SrKI3 [P4/mbm, tetragonal] | DFT (PBE) | B0: 14 GPa